DFT results

* NbCuP2 in Pnma: DFT (r2SCAN) plasma energy 3.14 eV, Fermi-surface rms average of v$_{F}$ 3.97 ×10⁵ m/s, electrical resistivity times electron MFP 20.9 ×10⁻¹⁶ Ω m², lowest Drude plasma frequency 2.96 eV, maximum plasma frequency 3.42 eV, best-axis ρλ 17.5 ×10⁻¹⁶ Ω m²